Simulation summary

Bi2NiO4 in P4/ncc
functional: r2SCAN+U
bulk modulus B0: 71 GPa

K2Cu2TiS4 in P42/mcm
functional: MPB, on r2SCAN+rVV10 with the gap of HSE06
smallest centre-to-centre separation of a waveguide pair at λ = 1310 nm: 1498 nm

RuOsP8 in P-31c
functional: HSE06 hybrid DFT
calculated direct gap Eg^dir: 0.61 eV

Ca3Al2Sb4 in I-42d
functional: HSE06 hybrid DFT
calculated band gap Eg: 0.58 eV

CsNaV2Si4O12 in C2/m, temperature: 300
functional: r2SCAN+U
remark: without scattering by spins
largest principal value of the r2SCAN+U BTE lattice thermal conductivity tensor at room temperature: 17.45 W/(m·K)
average κL at room temperature without isotope scattering (r2SCAN+U, phonon BTE): 11.70 W/(m·K)
κL along a at room temperature (BTE, r2SCAN+U): 17.45 W/(m·K)
b-axis κL at room temperature from the phonon BTE with r2SCAN+U: 16.03 W/(m·K)
phonon thermal conductivity in the c direction at room temperature from the BTE with r2SCAN+U force constants: 2.00 W/(m·K)

Sc2Tc3Ru in P63/mmc, (21-30) facet
functional: r2SCAN meta-GGA
surface energy per unit area: 2.39 J/m2

CoSbTe in P21/c
functional: r2SCAN meta-GGA
bulk modulus B0: 99 GPa

SrZrTe3 in Pnma
functional: r2SCAN+rVV10
ρ: 5.85 g/cm3
E_hull (compound itself excluded from the hull): 57 meV per atom
cohesive energy: 4.48 eV atom⁻¹
total DOS at the Fermi energy: 0.05 per eV per atom

MgCd2ZnSb4 in P21, temperature: 600, carriers: electrons, doping: 19
functional: AMSET, without screening, in r2SCAN with spin-orbit coupling
electron mobility at 600 K (AMSET): 149 cm2/V·s
thermoelectric power from AMSET for 10¹⁹ electrons/cm³ at 600 K: -367 μV K⁻¹
peak n-type thermoelectric power factor S²σ at 600 K from AMSET: 56.8 μW/(cm K²)

CuAl3SiAs4Te in P1
functional: r2SCAN meta-GGA
bulk modulus B0: 73 GPa

CaDy3Ni6P6O2 in Pmma
functional: r2SCAN meta-GGA
ρ: 6.93 g/cm3
E_hull (compound itself excluded from the hull): 102 meV per atom
total DOS at the Fermi energy: 0.52 per eV per atom

Sc4TaN5 in I4/m
functional: r2SCAN meta-GGA
bulk modulus B0: 242 GPa

Pt2Te3 in P63/mmc
functional: DFT-LDA
shear modulus G: 33 GPa
Young's modulus: 87 GPa

Ag2ZnSnS4 in I-42m, (110) surface
functional: r2SCAN+rVV10
surface energy per unit area: 0.62 J/m2

Re6CN in P-6m2
functional: r2SCAN meta-GGA
bulk modulus B0: 408 GPa

LiBC in P63/mmc, temperature: 300
functional: Boltzmann equation in PET-MAD, on a structure that the potential relaxed and DFT didn't
MLIP-BTE fraction of phonon thermal conductivity arising from intermode tunneling at room temperature: 0.00 %
4ph share of the total scattering rate of heat-carrying phonons at room temperature (phonon BTE with an ML potential): 11.0 %
mean free path above which phonons carry half of the heat at room temperature (Boltzmann transport, machine-learned potential): 32.0 nm
300 K lattice thermal conductivity (LTC) along a from the Peierls–Boltzmann equation using a machine-learned potential: 106.21 W/(m·K)
b-axis lattice thermal conductivity at room temperature (machine-learned interatomic potential, phonon BTE): 106.21 W/(m·K)
κL along c at room temperature (MLIP-BTE): 18.94 W/(m·K)